1. Cd2CrOsO6 (cadmium chromium osmium oxide) (R3): r2SCAN net magnetic moment μ 0.00 μB/atom
2. Tl2PdSe2 (thallium palladium selenide) (Pbam): optB86b-vdW net magnetic moment μ 0.00 μB/atom
3. BeMn2O4 (beryllium manganese oxide) (I4_1/amd): r²SCAN+U net magnetic moment μ 0.00 μB/atom
4. arsenopyrite-type RuSbS: r2SCAN net magnetic moment μ 0.00 μB/atom
5. Cs2PtI2Cl4 (I4/mmm): r²SCAN+rVV10 net magnetic moment μ 0.00 μB/atom
6. PaHfN2 (protactinium hafnium nitride) (R-3m): r2SCAN net magnetic moment μ 0.00 μB/atom
7. KAuCl3 (C2/m): HSEsol net magnetic moment μ 0.00 μB/atom
8. intermetallic Hf2MoRe3 (Ama2): r2SCAN net magnetic moment μ 0.00 μB/atom
9. BaLaAgSe3 (Cmcm): r2SCAN net magnetic moment μ 0.00 μB/atom
10. Cs2AgScCl6 (Fm-3m): r²SCAN+rVV10 net magnetic moment μ 0.00 μB/atom
11. H3B7O6S3 (R3): PBE net magnetic moment μ 0.00 μB/atom
12. NaAgF4 (sodium silver fluoride) (I4/mcm): r²SCAN+rVV10 net magnetic moment μ 0.00 μB/atom